Crystal, Space group, Theory, Current spin polarisation (positive for majority spin) [%], Minimum plasma frequency over all directions [eV], Largest principal plasma frequency [eV], Resistivity × mean free path (ρλ) [10⁻¹⁶ Ω m²], ρλ along the best axis [10⁻¹⁶ Ω m²], ρλ figure of merit along the least favorable axis [10⁻¹⁶ Ω m²]
orthorhombic AlHo₂, "Pnma, #62", r2SCAN, 0.00, 2.20, 2.81, 23.8, 20.3, 30.9